First-principles data

## Pb2ZrTiO6 in P4mm, neutral titanium self-interstitial, 30 atoms per supercell, pure elements as reference
PBE results
formation energy E_f: 2.1 eV